| crystal | system | functional | remark | result |
|---|---|---|---|---|
| OH-terminated amorphous SiO$_2$ (4.1 OH/nm²) | reaction O-H* + AlCl3 → O-AlCl2* + HCl (first ligand exchange), 1.45 nm² slab cell | r2SCAN+rVV10 | this method missed its lab check on barriers; a lower path may exist; one patch of a glass that a learned potential made | activation barrier from the adsorbed state 0.70 eV; E$_{TS}$ − E(separated reactants) -1.21 eV; reverse activation barrier measured from the adsorbed final state 0.06 eV; ΔE‡_overall, largest rise from any state to a subsequent one, desorption step included 0.96 eV |
| hydrogen-passivated silicon (001) 2×1 surface having SB steps with rebonded edge atoms | reaction H* + H* → H2(g) (recombinative desorption) at two neighbouring rebonded atoms at a step's foot (Si-H and Si-H), 4.73 nm² slab cell | HSE06-D3(BJ)//r2SCAN+rVV10 | r2SCAN+rVV10 missed its lab check on barriers | activation energy E$_a$ 2.31 eV; reverse activation barrier measured from the adsorbed final state 0.04 eV; ΔE‡_overall, largest rise from any state to a subsequent one, desorption step included 2.35 eV |